Calculated properties

## ZnAgTb$_{2}$ (P4/mmm)
DFT-r2SCAN results
formation energy: -0.37 eV atom⁻¹